PtAg2, thin film exposing the (10-11) face, ~11 Å thick ({511} of the parent cubic lattice), outermost Ag replaced by Au; PBEsol; nearest-neighbor distance averaged over all atoms: 2.737 angstrom; z_max − z_min of the atomic positions: 10.71 angstrom; d_NN between a substituted site and the rest of the film: 2.774 angstrom
RbBeF3 (space group P212121), (001) surface, 12.5 Å film; HSE06; nearest-neighbor distance averaged over all atoms: 1.784 angstrom; film thickness (nucleus to nucleus): 10.24 angstrom; shortest interatomic distance: 1.500 angstrom
Cs2Te3 (space group Cmc21), (110) surface, 13.7 Å film; r2SCAN; nearest-neighbor distance averaged over all atoms: 3.199 angstrom; film thickness (nucleus to nucleus): 13.11 angstrom; shortest interatomic distance: 2.763 angstrom
TaMn2Ge (space group Fm-3m), (110) surface, 6.2 Å film; r2SCAN; nearest-neighbor distance averaged over all atoms: 2.616 angstrom; film thickness (nucleus to nucleus): 4.434 angstrom; shortest interatomic distance: 2.558 angstrom
ordered In0.25Al0.75As0.75Sb0.25 (010) surface (space group Cm), d_slab = 8.3 Å; HSE06; nearest-neighbor distance averaged over all atoms: 2.489 angstrom; film thickness (nucleus to nucleus): 7.095 angstrom; shortest interatomic distance: 2.424 angstrom
BaCaZn, thin film exposing the (110) face, roughly 11 Å in thickness, outermost Ba sites occupied by Eu; PBEsol; nearest-neighbor distance averaged over all atoms: 3.109 angstrom; z_max − z_min of the atomic positions: 8.232 angstrom; d_NN between a substituted site and the rest of the film: 3.089 angstrom
LaZnAl (110) surface (space group Pnma), d_slab = 7.9 Å; r2SCAN; nearest-neighbor distance averaged over all atoms: 2.727 angstrom; film thickness (nucleus to nucleus): 6.878 angstrom; shortest interatomic distance: 2.492 angstrom
CoPt2Cu, thin film exposing the (110) face, roughly 8 Å in thickness, outermost Co sites occupied by Ir; PBEsol; nearest-neighbor distance averaged over all atoms: 2.592 angstrom; z_max − z_min of the atomic positions: 5.801 angstrom; d_NN between a substituted site and the rest of the film: 2.591 angstrom
La5FeAg2 (space group Pbam), (010) surface, 12.2 Å film; PBEsol; nearest-neighbor distance averaged over all atoms: 2.775 angstrom; film thickness (nucleus to nucleus): 10.61 angstrom; shortest interatomic distance: 2.367 angstrom
Co2Se3 (space group R-3c), (0001) surface, 5.2 Å film; PBEsol; nearest-neighbor distance averaged over all atoms: 2.260 angstrom; film thickness (nucleus to nucleus): 2.867 angstrom; shortest interatomic distance: 2.094 angstrom
ScZrZn2 (110) surface (space group Fm-3m), d_slab = 9.3 Å; r2SCAN; nearest-neighbor distance averaged over all atoms: 2.831 angstrom; film thickness (nucleus to nucleus): 7.149 angstrom; shortest interatomic distance: 2.802 angstrom
KAuCl2 (space group P63/mmc), (11-20) surface, 5.0 Å film; r2SCAN; nearest-neighbor distance averaged over all atoms: 2.466 angstrom; film thickness (nucleus to nucleus): 2.747 angstrom; shortest interatomic distance: 2.270 angstrom